DFT results

Q: What does r2SCAN meta-GGA give for HfGe2Si3N8 [C2, monoclinic] (biaxially strained by -3% in the (001) plane, cell otherwise fixed)?
A: The strain energy per atom is 31.54 meV atom⁻¹ and the mean in-plane stress σ∥ (positive = tensile) is -15.88 GPa.

Task: estimate the PET-OMAD-S (machine-learned potential) result for an atomically thin sheet of TaMoS4 (uniaxially strained in-plane by +1%, normal to a shortest lattice vector, remaining dimensions unchanged).
Answer: strain energy per atom 0.952 meV atom⁻¹ and uniaxial stress (tension positive) 1.007 N/m